Computed values

Task: estimate the DFT (r2SCAN) result for Mg3InSc4Ni2 in Amm2.
Answer: average bond length from In to its 12 closest atoms 3.145 Å

Task: estimate the DFT (r2SCAN) result for monoclinic Ti10CdIn in C2/m.
Answer: average bond length from In to its 12 closest atoms 2.956 Å and average bond length from Cd to its 12 closest atoms 2.954 Å

Task: estimate the DFT-PBEsol result for monoclinic Y6CrIn2N3 in C2/m.
Answer: average bond length from In to its 12 closest atoms 3.351 Å and average bond length from Cr to its 12 closest atoms 3.353 Å

Task: estimate the DFT-PBEsol result for orthorhombic Pt3Pd3Ag3In2Ga in Cmm2.
Answer: average bond length from In to its 12 closest atoms 2.808 Å

Task: estimate the DFT (r2SCAN) result for orthorhombic MgInSc2Ni in Cmcm.
Answer: average bond length from In to its 12 closest atoms 3.164 Å